Simulation summary

Task: estimate the r2SCAN meta-GGA result for rhombohedral MgZn<sub>3</sub>S<sub>2</sub>Se<sub>2</sub> [#160].
Answer: lattice parameter along the a axis 3.946 Å, cell parameter along the c axis 38.98 Å, theoretical density 4.193 g/cm3, mean nearest-neighbor separation 2.401 Å, shortest S–neighbor distance in the first coordination shell 2.333 Å and longest S–neighbour distance in the first coordination sphere 2.452 Å

Task: estimate the r2SCAN meta-GGA result for orthorhombic AuAgIn<sub>3</sub>Sn [#25] (at 3 GPa).
Answer: lattice parameter along the a axis 4.615 Å, unit cell dimension b 4.624 Å, cell parameter along the c axis 6.529 Å, theoretical density 9.152 g/cm3, mean nearest-neighbor separation 2.825 Å and shortest Ag–neighbor distance in the first coordination shell 2.821 Å